First-principles data

DFT (PBEsol) run on Ruddlesden-Popper Sr4Ti3O10 with 1 Ba for Sr in 2 formula units, stress-free, space group Amm2, the ideal Ruddlesden-Popper cell's axes a ≤ b, single domain at 0 K and fixed strain (remark: the same calculation in r2SCAN+rVV10 missed its lab check) finished: b-axis relative permittivity between −1 and +1 MV/cm = 181, electric-field-induced polarisation in the b direction under 1 MV/cm = 15.94 μC cm⁻², dielectric energy density at an applied field of 1 MV/cm in the b direction = 4.95 J/cm³
DFT (PBEsol) run on perovskite SrTiO3 with 4 Nd for Sr and 4 Al for Ti in 8 formula units, one quasi-random cell, stress-free, space group Cc, pseudocubic axes a ≤ b ≤ c, single domain at 0 K and fixed strain (remark: the same calculation in r2SCAN+rVV10 missed its lab check; omits the quantum motion that keeps real SrTiO3 non-polar) finished: differential permittivity along a averaged over fields from −1 to +1 MV/cm = 44.8, ΔPa at E = 1 MV/cm (stiffer polarity) = 3.87 μC cm⁻², energy stored per unit volume at 1 MV/cm along a, in the less easily polarised sense = 1.91 J/cm³, field-induced polarization along a at 1 MV/cm (softer sense) = 3.89 μC cm⁻², stored energy density at 1 MV/cm along a (softer field polarity) = 1.92 J/cm³
DFT (PBEsol) run on rutile-structured TiO2 with Ti-site co-substitution of 2 Zn and 4 Ta per 12-f.u. supercell, lowest arrangement found, stress-free, space group Cmmm, the ideal rutile cell's axes a ≤ b, single domain at 0 K and fixed strain (remark: the same calculation in r2SCAN+rVV10 missed its lab check; undoped rutile TiO2 comes out much too soft) finished: b-axis relative permittivity between −1 and +1 MV/cm = 143, electric-field-induced polarisation in the b direction under 1 MV/cm = 12.53 μC cm⁻², dielectric energy density at an applied field of 1 MV/cm in the b direction = 5.51 J/cm³
DFT-LDA run on perovskite SrTiO3 with 6 Pb for Sr in 8 formula units, one quasi-random cell, stress-free, space group P4mm, pseudocubic axes a ≤ b ≤ c, single domain at 0 K and fixed strain (remark: the same calculation in r2SCAN+rVV10 missed its lab check; the cell is polar, so this may be a frozen ferroelectric's response; omits the quantum motion that keeps real SrTiO3 non-polar) finished: b-axis relative permittivity between −1 and +1 MV/cm = 233, electric-field-induced polarisation in the b direction under 1 MV/cm = 20.51 μC cm⁻², dielectric energy density at an applied field of 1 MV/cm in the b direction = 9.46 J/cm³
DFT (PBEsol) run on NaCl-type CaO with 8 Ba substituted for Ca per 16 formula units, single quasirandom supercell, lattice fixed at its zero-stress parameters, P1 symmetry, a ≤ b ≤ c in pseudocubic notation, single-domain state at 0 K (remark: not checked against measurements; the field probably drives it into or near another form) finished: b-axis relative permittivity between −1 and +1 MV/cm = 61.2, electric-field-induced polarisation at 1 MV/cm along the stiffer of +b and −b = 2.53 μC cm⁻², energy-storage density W at E = 1 MV/cm (E ∥ b, stiffer polarity) = 1.22 J/cm³, field-induced polarization at 1 MV/cm along b in the softer sense = 8.14 μC cm⁻², stored energy density at 1 MV/cm along the b axis for the softer field polarity = 4.79 J/cm³
r²SCAN+rVV10 with PBEsol's Born charges and ε∞ run on (110) superlattice composed of the perovskites CaTiO3 and CaZrO3, 1/1 stacking of cation planes, stress-free, space group P21/c, pseudocubic axes a ≤ b, single domain, 0 K, fixed strain (remark: this method missed its lab check; r2SCAN+rVV10 overestimates undoped CaTiO3's permittivity) finished: secant permittivity along the layer normal between ±1 MV/cm = 36.7, field-induced out-of-plane polarization at 1 MV/cm = 3.16 μC cm⁻², stored energy density at an out-of-plane field of 1 MV/cm = 1.58 J/cm³
r²SCAN+rVV10 with PBEsol's Born charges and ε∞ run on SrTiO3 (perovskite, 8 f.u. cell, 2 Ba in place of Sr, 2 Zr in place of Ti), one special quasirandom structure, stress-free, SG Cc, pseudocubic axes a ≤ b ≤ c, single domain, 0 K, clamped (remark: this method missed its lab check; seems to include a switch that may be irreversible; the cell is polar, so this may be a frozen ferroelectric's response; omits the quantum motion that keeps real SrTiO3 non-polar) finished: b-axis relative permittivity between −1 and +1 MV/cm = 163, electric-field-induced polarisation at 1 MV/cm along the stiffer of +b and −b = 5.51 μC cm⁻², energy-storage density W at E = 1 MV/cm (E ∥ b, stiffer polarity) = 2.57 J/cm³, field-induced polarization at 1 MV/cm along b in the softer sense = 23.26 μC cm⁻², stored energy density at 1 MV/cm along the b axis for the softer field polarity = 6.42 J/cm³
r²SCAN+rVV10 with PBEsol's Born charges and ε∞ run on periodic anatase TiO2/GeO2 (100) heterostructure, 2 and 1 cation planes in turn, stress-free, space group Imma, the ideal anatase cell's axes, single domain at 0 K and fixed strain (remark: this method missed its lab check) finished: secant permittivity along the layer normal between ±1 MV/cm = 30.0, field-induced out-of-plane polarization at 1 MV/cm = 2.57 μC cm⁻², stored energy density at an out-of-plane field of 1 MV/cm = 1.28 J/cm³
DFT (PBEsol) run on anatase-phase TiO2 with 1 In substituted for Ti and 1 Li inserted interstitially in a cell of 16 formula units, lowest-energy configuration in the search, zero-stress geometry, symmetry P1, a ≤ b along the parent anatase axes, single-domain crystal at constant strain, 0 K (remark: the same calculation in r2SCAN+rVV10 missed its lab check; functionals give different space groups; seems to include a switch that may be irreversible; the cell is polar, so this may be a frozen ferroelectric's response) finished: b-axis relative permittivity between −1 and +1 MV/cm = 90.4, electric-field-induced polarisation at 1 MV/cm along the stiffer of +b and −b = 6.05 μC cm⁻², energy-storage density W at E = 1 MV/cm (E ∥ b, stiffer polarity) = 2.83 J/cm³, field-induced polarization at 1 MV/cm along b in the softer sense = 9.79 μC cm⁻², stored energy density at 1 MV/cm along the b axis for the softer field polarity = 2.93 J/cm³
r²SCAN+rVV10 with PBEsol's Born charges and ε∞ run on perovskite SrHfO3 supercell of 8 formula units with 1 Sr replaced by Bi and another 1 by Li, 0 K clamped monodomain response, lowest-energy atomic arrangement found, zero-stress geometry in Pm, axes apc ≤ bpc ≤ cpc (remark: not checked against measurements; seems to include a switch that may be irreversible; the cell is polar, so this may be a frozen ferroelectric's response) finished: effective dielectric constant along the c axis over a ±1 MV/cm field range = 99.0, induced polarization along c at 1 MV/cm = 8.68 μC cm⁻², energy stored per unit volume in a 1 MV/cm field parallel to c = 2.76 J/cm³
DFT-LDA run on BaZrO3 (perovskite, 8 f.u. cell, 1 Zn in place of Zr, 2 La in place of Ba), lowest-energy config. found, stress = 0, SG P1, pseudocubic a ≤ b ≤ c, single domain, 0 K, const. strain (remark: not checked against measurements; the cell is polar, so this may be a frozen ferroelectric's response) finished: b-axis relative permittivity between −1 and +1 MV/cm = 44.6, electric-field-induced polarisation at 1 MV/cm along the stiffer of +b and −b = 3.66 μC cm⁻², energy-storage density W at E = 1 MV/cm (E ∥ b, stiffer polarity) = 1.80 J/cm³, field-induced polarization at 1 MV/cm along b in the softer sense = 4.06 μC cm⁻², stored energy density at 1 MV/cm along the b axis for the softer field polarity = 2.07 J/cm³
r²SCAN+rVV10 with PBEsol's Born charges and ε∞ run on perovskite BaZrO3 supercell of 8 formula units with 1 Zr replaced by Sc and another 1 by Ta, most stable configuration found, fully relaxed (zero stress), space group P4/mmm, a ≤ b ≤ c in pseudocubic setting, single domain, clamped, 0 K (remark: not checked against measurements; its symmetry isn't settled) finished: b-axis relative permittivity between −1 and +1 MV/cm = 53.0, electric-field-induced polarisation in the b direction under 1 MV/cm = 4.61 μC cm⁻², dielectric energy density at an applied field of 1 MV/cm in the b direction = 2.27 J/cm³
r²SCAN+rVV10 with PBEsol's Born charges and ε∞ run on SrZrO3 (perovskite, 8 f.u. cell, 1 La in place of Sr, 1 N in place of O), 0 K clamped monodomain response, lowest-energy atomic arrangement found, zero-stress geometry in Pm, axes apc ≤ bpc ≤ cpc (remark: not checked against measurements; the cell is polar, so this may be a frozen ferroelectric's response) finished: effective dielectric constant along the c axis over a ±1 MV/cm field range = 38.4, induced polarization along c at 1 MV/cm = 3.31 μC cm⁻², energy stored per unit volume in a 1 MV/cm field parallel to c = 1.65 J/cm³
DFT-LDA run on rutile-structured TiO2 with Ti-site co-substitution of 1 Dy and 1 Ta per 16-f.u. supercell, lowest-energy configuration found, relaxed at zero stress, space group Cm, ideal rutile axes a ≤ b, single domain, clamped, 0 K (remark: the same calculation in r2SCAN+rVV10 missed its lab check; the rutile cell can't hold a distortion that may lower it; functionals disagree on how polar it is; the cell is polar, so this may be a frozen ferroelectric's response; undoped rutile TiO2 comes out much too soft) finished: b-axis relative permittivity between −1 and +1 MV/cm = 184, electric-field-induced polarisation at 1 MV/cm along the stiffer of +b and −b = 15.84 μC cm⁻², energy-storage density W at E = 1 MV/cm (E ∥ b, stiffer polarity) = 6.66 J/cm³, field-induced polarization at 1 MV/cm along b in the softer sense = 16.62 μC cm⁻², stored energy density at 1 MV/cm along the b axis for the softer field polarity = 7.06 J/cm³
DFT (PBEsol) run on perovskite SrHfO3 with 1 Zn for Sr in 8 formula units, stress-free, space group Pm, pseudocubic axes a ≤ b ≤ c, single domain at 0 K and fixed strain (remark: not checked against measurements) finished: b-axis relative permittivity between −1 and +1 MV/cm = 26.9, electric-field-induced polarisation in the b direction under 1 MV/cm = 2.29 μC cm⁻², dielectric energy density at an applied field of 1 MV/cm in the b direction = 1.14 J/cm³
r²SCAN+rVV10 with PBEsol's Born charges and ε∞ run on periodic anatase TiO2/HfO2 (100) heterostructure, 2 and 1 cation planes in turn, stress-free, space group Imma, the ideal anatase cell's axes, single domain at 0 K and fixed strain (remark: this method missed its lab check; functionals give different space groups) finished: secant permittivity along the layer normal between ±1 MV/cm = 48.4, field-induced out-of-plane polarization at 1 MV/cm = 4.19 μC cm⁻², stored energy density at an out-of-plane field of 1 MV/cm = 2.08 J/cm³